Calculated properties

bare Ru(0001), band of the antisymmetric W-F stretch of F bonded to Ru and W (one mode per cell) at the reacting site before the step WF4* → WF3* + F* (earlier: WF6 dissociates at its bond to F, then the fragment gives F to the face), 1.0 nm² cell by DFT-PBEsol (remark: such values missed their lab check in r2SCAN+rVV10) → harmonic wavenumber 505 cm-1
SiO2 (amorphous, surface OH: 4.1 nm⁻²), band of the O-H stretch of hydrogen-bonded OH bonded to Si (the higher in wavenumber of 2 such; one mode per cell) at the reacting site before the step O-H* + SiMe3(OMe) → O-SiMe2(OMe)* + CH4, 1.5 nm² cell by r2SCAN+rVV10 (remark: such values missed their lab check in r2SCAN+rVV10; one small patch, and a learned potential made the glass) → harmonic wavenumber 3609 cm-1, harmonic wavenumber with D in place of H 2627 cm-1